Simulation summary

[PBEsol] MgZrZn in P4/nmm: atomic volume = 19.1 Å^3/atom
[PBEsol] TaSnSi2CGe3 in Cm: atomic volume = 20.6 Å^3/atom
[PET-OMAD-S (machine-learned potential)] Mg4RhAg in P4/mmm, under an applied pressure of 1.5 GPa: atomic volume = 17.3 Å^3/atom
[r2SCAN] GaSb, (111) plane strained biaxially by +1.6%: atomic volume = 29.5 Å^3/atom
[PBEsol] CrAs2 in Pnnm (remark: not the ground state): atomic volume = 16.7 Å^3/atom
[r2SCAN] Ti3RuAl3Sn2 in P-62m: atomic volume = 17.8 Å^3/atom
[HSE06] TaPd in P4/mmm: atomic volume = 16.0 Å^3/atom
[BEEF-vdW] W4Cu in I4/mmm: atomic volume = 15.5 Å^3/atom
[PBEsol] TiNb4 in R-3m: atomic volume = 17.3 Å^3/atom
[r2SCAN+rVV10] Ra2Be4AsP3 in Amm2: atomic volume = 19.1 Å^3/atom
[MACE-MPA-0+D3(BJ) (machine-learned potential)] CeOHI in R-3m: atomic volume = 18.9 Å^3/atom
[HSE06] LaPtZnAl2 in I4mm: atomic volume = 20.0 Å^3/atom
[optPBE-vdW] WSeTe in C2/m: atomic volume = 25.1 Å^3/atom
[PBEsol] Nb2MoCN2 in Amm2: atomic volume = 10.6 Å^3/atom
[TPSS] InPd in Pm-3m: atomic volume = 17.5 Å^3/atom
[r2SCAN+D4] CsCuSe in Cmcm: atomic volume = 36.1 Å^3/atom
[PBEsol] KZn2BO3Br2 in R32: atomic volume = 22.1 Å^3/atom
[HSE06] SrMg2Al2 in I4/mmm: atomic volume = 25.7 Å^3/atom
[r2SCAN+rVV10+SOC] YInSe2 in R3m: atomic volume = 28.2 Å^3/atom
[PBEsol] InCdGaF6 in P312: atomic volume = 16.9 Å^3/atom
[PBEsol] AuIn in I41/amd: atomic volume = 19.8 Å^3/atom
[BEEF-vdW] TaCoRh in C2/m, (001) plane strained biaxially by -1%: atomic volume = 14.0 Å^3/atom
[OFR2] ScInAlN3 in P3m1, (0001) plane strained biaxially by +1%: atomic volume = 10.9 Å^3/atom
[optB88-vdW] Ba3Sr3Te2Se4 in C2: atomic volume = 35.8 Å^3/atom